Simulation summary

rVV10 predicts that Ga2Se2Te (space group R-3m) (on the lattice of Sb2Se2Te) has a DOS within ~0.2 eV of EF of 0.543 states/eV per atom.
PET-OMat-S (machine-learned potential) gives monoclinic N2 Nb1 Ti1 (space group P2/m, no. 10) (+1.6% biaxial strain in the (001) plane) an E(ε) − E(0) of 5.929 meV per atom and a mean biaxial stress (tension positive) of 5.790 GPa.
GLLB-SC predicts that inverse spinel Zn2SnO4 (space group Imma) (remark: doubtful) has a harmonic mean of the directional hole effective masses of 2.117 m_0.
DFT-LDA predicts that an ultrathin sheet of Ge2 In1 S5 Sb1 (remark: doubtful) has an EA of 4.90 eV.
PET-OMat-S (machine-learned potential) gives monoclinic ordered Si0.5Ge0.125Sn0.375 (space group P2, no. 3) a cell volume per atom of 26.2 Å^3/atom.
r2SCAN meta-GGA predicts that tetragonal Na1 Pb3 (space group P4/mmm, no. 123) (-1.5% biaxial strain in the (110) plane) has a strain perpendicular to the (110) plane of 2.319 %.
GLLB-SC predicts that Mg3PAs (space group Cmme) has a calculated lowest direct bandgap of 1.695 eV.
rev-vdW-DF2 gives triclinic Cu1 H12 N2 O6 Sn1 (space group P-1, no. 2) (-3% biaxial strain in the (100) plane) a net magnetization of 0.05 Bohr magnetons per atom.